Simulation summary

Al<sub>3</sub>B<sub>2</sub>NAs<sub>4</sub> in #160 was studied in GGA-PBEsol, where its lowest optical phonon frequency at Γ (imaginary shown as negative) equals 56.96 cm^-1.
Zr<sub>4</sub>GeSi in #97 (ε<sub>biax</sub> = -4.5% in the (100) plane) was studied in GGA-PBEsol, where its lowest optical phonon frequency at Γ (imaginary shown as negative) equals 129.3 cm^-1.